crystal & space group & case & functional & remark & result \\
\hline
NaAcS₂ & R3̄m & (101̄7) slab & r2SCAN+rVV10 & - & surface formation energy 0.56 J/m2 \\
ErScNi & P-62m & - & r2SCAN meta-GGA & 4f moments left out & magnetic moment 0.00 μB per atom \\
PbBe₂BPO₇ & Pc & - & r2SCAN meta-GGA & - & mass per unit volume 5.22 g/cm^3; decomposition energy (negative if stable) 29 meV atom⁻¹; cohesive energy (E_coh) 5.84 eV atom⁻¹ \\
Cs₂HfO₃ & Cmcm & (311) slab & r2SCAN+rVV10 & - & surface formation energy 0.62 J/m2 \\
KAu₅ & P6/mmm & - & r2SCAN meta-GGA & - & shear modulus G 30 GPa; modulus of elasticity 80 GPa \\
La₄Ir₂O₉ & P321 & (0001) slab & r2SCAN meta-GGA & may be polar & surface formation energy 1.05 J/m2 \\
TlO(OH) & Pmn21 & - & r2SCAN+rVV10 & - & mass per unit volume 8.84 g/cm^3; decomposition energy (negative if stable) -7 meV atom⁻¹; cohesive energy (E_coh) 3.54 eV atom⁻¹ \\
Ba₄Sb₆O₁₉ & I23 & - & r2SCAN meta-GGA & - & bulk modulus 103 GPa \\